Computed values

DFT-PBE predicts that rutile HfO2 (remark: doubtful: it includes the strain energy of another functional's geometry) has a ΔE vs. fluorite phase of -62.86 meV/atom.